- C49 HfGe2, -2% [001] uniaxial strain: MACE-MPA-0 (machine-learned potential) ΔE vs. the undeformed cell 4.129 meV per atom, uniaxial stress σ (positive in tension) -3.758 GPa
- Cu2ZnSnS4 (copper zinc tin sulfide) (I-42m), uniaxial ε_[100] = +2.25%, ε⊥ = 0: N12 ΔE vs. the undeformed cell 2.479 meV per atom, uniaxial stress σ (positive in tension) 2.232 GPa
- Cu3Sn intermetallic (P63/mmc), +2% (0001) biaxial strain: r2SCAN+SOC (remark: doubtful) ΔE vs. the undeformed cell 5.850 meV per atom
- BeO (F-43m), +3% biaxial strain in the (001) plane: Tersoff (force field) ΔE vs. the undeformed cell 17.48 meV per atom, avg. in-plane stress (+ = tension) 12.18 GPa
- L12 TaCo3 (Pm-3m), +2.4% biaxial strain in (111), no Poisson relaxation: PET-MAD-S 1.6 (machine-learned potential) ΔE vs. the undeformed cell 23.59 meV per atom, avg. in-plane stress (+ = tension) 12.76 GPa
- Ti2AlN (titanium aluminum nitride) (P63/mmc), under +3.38% shear between [0001] and [11-20]: PET-OMAD-S (machine-learned potential) ΔE vs. the undeformed cell 4.879 meV per atom, σ_shear 3.630 GPa
- Mn2FeGa intermetallic (F-43m), -3% biaxial strain in (001), no Poisson relaxation: HSE (remark: doubtful) ΔE vs. the undeformed cell 14.84 meV per atom, avg. in-plane stress (+ = tension) -5.536 GPa
- BeHg3S2Se2 (Fmm2), -2% biaxial strain in the (001) plane: GGA-PBEsol ΔE vs. the undeformed cell 3.731 meV per atom, avg. in-plane stress (+ = tension) -1.293 GPa
- Ge4SnSSe4 (R3m), +0.75% [1-100] uniaxial strain: r²SCAN ΔE vs. the undeformed cell 0.221 meV per atom, uniaxial stress σ (positive in tension) 0.400 GPa
- 10H-ZnS (P63mc), -0.75% biaxial strain in the (11-20) plane: LDA ΔE vs. the undeformed cell 0.948 meV per atom, avg. in-plane stress (+ = tension) -1.125 GPa
- alpha-quartz SiO2 (P3221), +2% (0001) biaxial strain: r²SCAN ΔE vs. the undeformed cell 2.706 meV per atom, avg. in-plane stress (+ = tension) 1.665 GPa
- L-Mg2NF, +1% (110) biaxial strain: PET-OMat-S (machine-learned potential) ΔE vs. the undeformed cell 1.645 meV per atom, avg. in-plane stress (+ = tension) 2.307 GPa